Calculated properties

Within PBE+U, monoclinic Cr1 O6 S2 in P2₁/c is found to have an a-axis lattice constant of 5.110 angstrom, a unit cell dimension b of 6.904 angstrom, a cell parameter along the c axis of 9.051 angstrom and an interaxial angle β in the conventional cell of 124.3 °.

Within DFT (PBEsol), orthorhombic Mo2 Si6 W1 in C222 (-0.8% strain applied along the [010] axis) is found to have an a-axis lattice constant of 4.587 angstrom, a unit cell dimension b of 7.867 angstrom, a cell parameter along the c axis of 6.599 angstrom, a density of 7.590 g/cm3, a mean nearest-neighbour (NN) spacing of 2.555 angstrom and a shortest Mo nearest-neighbour distance of 2.562 angstrom.

Within DFT (PBE), rhombohedral ordered Sn₀.₁₂₅Si₀.₈₇₅ in R3m (under biaxial strain of -2% in the (0001) plane) is found to have an a-axis lattice constant of 3.885 angstrom, a cell parameter along the c axis of 39.41 angstrom, a density of 3.049 g/cm3, a mean nearest-neighbour (NN) spacing of 2.381 angstrom, a shortest Si nearest-neighbour distance of 2.346 angstrom and a longest Si bond length in the first coordination shell of 2.609 angstrom.

Within DFT (PBE), monoclinic Hf1 O5 W1 in Pm (under biaxial strain of +1.5% in the (100) plane) is found to have an a-axis lattice constant of 3.896 angstrom, a unit cell dimension b of 3.883 angstrom, a cell parameter along the c axis of 6.759 angstrom, a density of 7.319 g/cm3, a mean nearest-neighbour (NN) spacing of 1.915 angstrom and a shortest O nearest-neighbour distance of 1.802 angstrom.